α-stannous oxide [P4/nmm], defect pair of Na replacing Sn and H at an interstitial site, q = 0, point group C1 | RPBE at r2SCAN's lattice | length of the defect's H-O bond: 0.988 Å | mean Na–O distance (defect Na to 3 O neighbours): 2.283 Å
ferroelectric orthorhombic hafnium dioxide, defect pair of La replacing Hf and H at an interstitial site, q = 0, point group C1 | r2SCAN | length of the defect's H-O bond: 0.972 Å | H···A distance (A = nearest acceptor faced by the defect H, here O): 1.913 Å | total magnetic moment (spin contribution): 0 Bohr magnetons
antiferrodistortive strontium titanium oxide, H at an interstitial site, q = +1, C1 (near-C2v) symmetry | RPBE at r2SCAN's lattice (remark: the perfect host has unstable modes in r2SCAN) | length of the defect's H-O bond: 0.977 Å | H···A distance (A = nearest acceptor faced by the defect H, here O): 2.022 Å
theta-aluminium oxide, defect pair of Mg replacing Al and H at an interstitial site, q = 0, point group C1 | HSE06 at r2SCAN's lattice | length of the defect's H-O bond: 0.983 Å | H···A distance (A = nearest acceptor faced by the defect H, here O): 1.784 Å